Calculated properties

r²SCAN+U run on CaCu3Co4O12 (Im-3) finished: absorption of a small sphere in water (400 to 700 nm) = 8.8 μm²/μm³, absorption of a small sphere in water (700 to 1350 nm) = 2.0 μm²/μm³